compound; symmetry; system; method; result
NbTi₅O₁₂; C2/m; neutral vacancy on the Ti sublattice (site 2 of 3), 36 atoms/cell; DFT-HSE06; DOS within ~0.4 eV of EF 0.245 states/eV per atom
(110) M-yttrium tantalate surface; -; slab thickness = 14.2 Å; DFT-HSE06; electron affinity (EA) 1.02 eV